We ran r2SCAN on AuSbAs (P3m1) and found that its near-Fermi-level density of states (DOS, window half-width ≈ 0.2 eV) is 0.404 states/eV per atom.
We ran TASK on ordered Mg0.75Zn0.25S0.25Te0.75 (R3m) and found that its hole eff. mass (directional harmonic avg.) is 0.446 m_0.